Calculated properties

According to DFT (r2SCAN), Ir<sub>2</sub>HfGa [I4/mmm, No. 139] has a bulk modulus K of 236 GPa.
At the DFT (r2SCAN) level, BaTaTeO<sub>6</sub> [P-31c, No. 163] shows a bulk modulus K of 86 GPa.
At the DFT (r2SCAN) level, Pd<sub>9</sub>Ag<sub>2</sub>Au [P4/mmm, No. 123] shows a bulk modulus K of 163 GPa.
According to r²SCAN+rVV10, InCsI4 [P2_1/c] has a bulk modulus K of 10 GPa.
At the DFT (r2SCAN) level, Dy<sub>2</sub>Ni<sub>3</sub>Si<sub>5</sub> [Ibam, No. 72] shows a bulk modulus K of 146 GPa.
According to DFT (r2SCAN), Hf<sub>3</sub>ZrBi<sub>2</sub>As<sub>2</sub> [P3m1, No. 156] has a bulk modulus K of 111 GPa.
At the DFT (r2SCAN) level, Pd<sub>12</sub>Au<sub>3</sub>Sb [P4/mmm, No. 123] shows a bulk modulus K of 172 GPa.
At the DFT (r2SCAN) level, V<sub>5</sub>AlC<sub>2</sub> [Immm, No. 71] shows a bulk modulus K of 224 GPa.
At the DFT (r2SCAN) level, Y<sub>3</sub>Ga<sub>5</sub>ZrO<sub>14</sub> [P321, No. 150] shows a bulk modulus K of 145 GPa.
At the DFT (r2SCAN) level, Sc<sub>2</sub>MgZn [P4/mmm, No. 123] shows a bulk modulus K of 62 GPa.
At the DFT (r2SCAN) level, strontium diazide [Fddd, No. 70] shows a bulk modulus K of 42 GPa. When it is measured, the bulk modulus is 26 GPa.
According to DFT (r2SCAN), Nb<sub>2</sub>VMo<sub>5</sub> [I4/mmm, No. 139] has a bulk modulus K of 241 GPa.